DFT results

With r²SCAN, we obtain for the (0001) GaRuThH2 surface (P63/mmc) a surface energy γ of 1.4 J/m2.
With r²SCAN, we obtain for the (10-13) Pt2B surface (P63/mmc) a surface energy γ of 1.3 J/m2.
With r²SCAN, we obtain for the (001) TiZn4Mg11S16 surface (P1) a surface energy γ of 0.6 J/m2.
With r²SCAN, we obtain for the (001) AlCuLi2P2 surface (P-4m2) a surface energy γ of 0.8 J/m2.
With r²SCAN, we obtain for the (111) AlCuSc2 surface (Fm-3m) a surface energy γ of 1.4 J/m2.
Calculations on the (010) AlGa11O18 surface (Cm) with r2SCAN+rVV10 yield a surface energy γ of 2.0 J/m2.
With r²SCAN, we obtain for the (10-2) Al5Ir3Os5Fe2Ta2ZrHf2 surface (C2) (nonmagnetic calculation) a surface energy γ of 2.8 J/m2.
Calculations on the (102) Mg4BiSe2I surface (I-4) with r²SCAN yield a surface energy γ of 0.4 J/m2.